Pt₂Si₃(0001) surface in #194, 12.0 Å film / PBEsol / density of states within about 0.2 eV of the Fermi level 0.297 states/eV per atom
SnSi₂CGe₂ in #1, substitutional bismuth on the tin site (next to 2 C and 2 Ge), 1 in 6 / PBEsol / substitution energy 0.16 eV